Computed values

Q: What does vdW-DF3-opt1 give for CaAg₂GeS₄ [I4̄2m] (uniaxial ε_[001] = -1.5%, ε_⊥ = 0)?
A: The calculated band gap is 0.00 eV.

Q: What does LDA give for PdSi [Pm3̄m] (pressure: 3 GPa)?
A: The calculated band gap is 0.00 eV.
Experiment gives PdSi (B31, Pnma) at ambient pressure a band gap of 0 eV (a metal, no gap).

Q: What does HSE06 give for AgAuNiBi [P3m1]?
A: The calculated band gap is 0.00 eV.

Q: What does LDA+U give for Y₄HfGe₃O₁₄ [R3̄m]?
A: The calculated band gap is 3.28 eV.

Q: What does r2SCAN give for VNbCo₆ [P6̄m2]?
A: The calculated band gap is 0.00 eV.

Q: What does LDA give for Pt₃PdFe₄ [P4mm]?
A: The calculated band gap is 0.00 eV.

Task: estimate the GAM result for Ge2MoTe4 [C2/m].
Answer: calculated band gap 0.00 eV

Q: What does HSE06 give for Mo₂SSe₃ [Pm] (same cell size and shape as Hf₂SSe₃)?
A: The calculated band gap is 0.00 eV.

Q: What does PBEsol give for InGa₅P₂Sb₄ [P3m1] (pressure: 3 GPa)?
A: The calculated band gap is 0.00 eV.

Task: estimate the LDA result for NiIr₂Cu₃ [Pmmm].
Answer: calculated band gap 0.00 eV

Task: estimate the r²SCAN+D4 result for SiBr₄ [I4̄3m].
Answer: calculated band gap 4.59 eV

Q: What does HSE06 give for RbCeTe₂ [R3̄m]?
A: The calculated band gap is 2.12 eV.

Q: What does r2SCAN give for VNb₂CN₂ [P3̄m1]?
A: The calculated band gap is 0.00 eV.

Q: What does HSE06 give for Cu4Si2SeSTe4 [Cm]?
A: The calculated band gap is 0.00 eV.

Task: estimate the r2SCAN result for NbAl3 [Pmm2].
Answer: calculated band gap 0.00 eV
As measured, NbAl3 (tI8 (Al3Ti type), I4/mmm) has a band gap of 0 eV (a metal, no gap).

Q: What does TASK give for Ga₂Al₂NP₃ [Cm] (-1% biaxial strain parallel to (100))?
A: The calculated band gap is 1.03 eV.

Q: What does r2SCAN give for Hf₃TaBi₂As₂ [P3m1]?
A: The calculated band gap is 0.00 eV.

Q: What does rMGGAC give for C₄₄H₃₄N₂S₆ [P1̄]?
A: The calculated band gap is 0.25 eV.

Task: estimate the r2SCAN result for MgCu4P2 [P42/mnm].
Answer: calculated band gap 0.00 eV

Q: What does PBEsol give for a sheet of CoCrS2Br2 (-2% uniaxial strain along a shortest lattice vector) (remark: doubtful: the gap is so narrow that the bands may be crossed or inverted)?
A: The calculated band gap is 0.13 eV.

Task: estimate the HISS+SOC result for ScZr₂Ag₃Al₃ [Amm2].
Answer: calculated band gap 0.00 eV

Q: What does r2SCAN give for FePtPdCu [F-43m]?
A: The calculated band gap is 0.00 eV.

Q: What does LDA give for HfAlN [P4/nmm]?
A: The calculated band gap is 0.00 eV.

Task: estimate the HSE03 result for MnAu₂In [Pmmm].
Answer: calculated band gap 0.00 eV

Task: estimate the HSE06 result for InB₄P₃Sb₂ [R3m] (remark: doubtful).
Answer: calculated band gap 0.41 eV

Task: estimate the HSE06 result for ZrNbCAs [P3̄m1] (ordered P3̄m1 structure with 10% unlike-atom pairs).
Answer: calculated band gap 0.00 eV

Q: What does mBEEF give for Ir7Ag [Fmm2]?
A: The calculated band gap is 0.00 eV.

Q: What does GW (G₀W₀@HSE06) give for Si₂H₇NS [Cc]?
A: The calculated band gap is 5.27 eV.

Task: estimate the HSE06+D3(BJ) result for C₂₄H₂₈N₂O₄ [C2/c] (pressure: 3 GPa).
Answer: calculated band gap 2.06 eV

Task: estimate the HISS result for CrPt₉Au₂ [P4/mmm].
Answer: calculated band gap 0.00 eV

Task: estimate the HSE06+D3 result for TiZr3SSe7 [P3m1].
Answer: calculated band gap 0.70 eV

Q: What does PBE0 give for C₁₁H₆ClO₃P [P1̄] (pressure: 3 GPa)?
A: The calculated band gap is 3.84 eV.